When Y6NiPd in Pmc21 is calculated with DFT-r2SCAN, the EFG tensor eigenvalue V_zz for Ni is 6.47 ×10²¹ V/m², the asymmetry parameter of the electric field gradient at Ni is 0.63, the magnitude of e²qQ/h at the Ni site is 25.4 MHz, the highest ν_NQR(Ni) is 13.5 MHz, the EFG tensor eigenvalue V_zz for Pd is 14.7 ×10²¹ V/m² and the asymmetry parameter of the electric field gradient at Pd is 0.36.
We ran r2SCAN+rVV10 on YHBrCl in P-6m2, hexagonal and found that its E_f is -1.93 eV/atom.
When ordered LaIn0.8Ga0.2 in P4/mmm, tetragonal is calculated with DFT-r2SCAN, the wavelength of the reflectance dip is 630 nm and the reflectivity at the dip is 57 %.
We ran DFT-r2SCAN on SnRuSbO6 in P42nm, tetragonal and found that its m_n* parallel to the (001) plane is 0.35 m_0 and its m_e* along c is 0.33 m_0.